Compound & Space group & Functional & Calculated band-gap energy [eV] \\
\hline
Ba2 Br2 Ca1 Cl1 Sb1 & No. 123 & hybrid DFT (HSE06) & 1.7 \\
Au1 Ba2 In1 O4 & No. 123 & HSE03 & 2.6 \\
NiAs-type IrSn & - & hybrid DFT (HSE06) & 0.0 \\
PdV & Pm-3m & vdW-DF2 & 0.0 \\